fluorite-type LuH2 (space group Fm-3m), +0.75% biaxial strain in the (110) plane by GGA-PBEsol => lowest optical phonon at the zone centre (negative if imaginary) 971.9 cm⁻¹